Calculations on a single Sn adatom at an A step (with a square microfacet) of Rh(111) with DFT (PBEsol) (remark: the same calculation in r2SCAN+rVV10 missed its lab check on barriers) yield an energy barrier for adatom hops across the upper terrace of 0.129 eV, a diffusion barrier for hopping along the lower step edge of 0.468 eV, a step-down diffusion barrier via the hopping mechanism, relative to the upper-edge site of 0.464 eV, a step-edge (Ehrlich–Schwoebel) barrier for interlayer hopping, descent saddle minus terrace saddle of 0.405 eV, a step-descent barrier by exchange, from the upper step edge of 0.769 eV and a step-edge (Ehrlich–Schwoebel) barrier for interlayer exchange, descent saddle minus terrace saddle of 0.710 eV. Calculations on N_O-Hᵢ in cubic Cu₂O [Pn3̄m] (Cs-symmetric defect, net charge 0) with RPBE at r²SCAN's lattice (remark: the structure may be metastable in r2SCAN) yield a nitrogen–hydrogen bond distance in the defect center of 1.044 Å. Calculations on Al diffusion along the coincidence interface of Rh(111) with N-terminated TiN(111) (matched at 16:13 surface cells, rotated by 13.9°, TiN strained by -0.4% and -0.4%) with RPBE (remark: the same calculation in r2SCAN missed its lab check; an idealized interface) yield a segregation energy referenced to the solute's lowest-energy site in bulk Rh (negative values favor segregation) of -0.21 eV. Calculations on Hf on Al's site next to interstitial H in rhombohedral LaAlO3 [R-3c] (charge +1, C1 symmetry, local vibrational mode: the 4th highest of 4) with DFT (r2SCAN) (remark: its lab check passed, but had no case like this; may depend on the cell's size and k-points) yield a mode frequency (harmonic) of 837 cm⁻¹.